DFT results

r²SCAN gives Cu2MnTe3 in P21/m a compression modulus of 22 GPa. r²SCAN+rVV10 predicts that Ba3SbAs in P21/c has a compression modulus of 28 GPa. r²SCAN+rVV10 predicts that Cd2SnSe4 in I-4 has a compression modulus of 35 GPa. r²SCAN+U predicts that Y2Mo3O12 in Pba2 has a compression modulus of 47 GPa. r²SCAN+rVV10 gives Ge2Te3 in P-3 a compression modulus of 9 GPa. r²SCAN gives ScTi3O in Pm-3m a compression modulus of 131 GPa. r²SCAN+rVV10 predicts that CuMg2InSe4 in I-42m has a compression modulus of 57 GPa. r²SCAN predicts that AlSbO4 in Cmmm has a compression modulus of 226 GPa. r²SCAN gives La2ScGaO6 in P21/c a compression modulus of 174 GPa. r²SCAN predicts that RbSc3S4 in P63/mmc has a compression modulus of 71 GPa. r²SCAN gives B2 MnZn a compression modulus of 94 GPa. PBEsol gives Ni8Si in I4/mmm a compression modulus of 236 GPa. r²SCAN gives Au2SnF8 in C2/m a compression modulus of 16 GPa. r²SCAN predicts that YSeF in Cmcm has a compression modulus of 59 GPa. r²SCAN predicts that Co2N in Pnnm has a compression modulus of 197 GPa. r²SCAN predicts that ScTi4N5 in I4/m has a compression modulus of 278 GPa.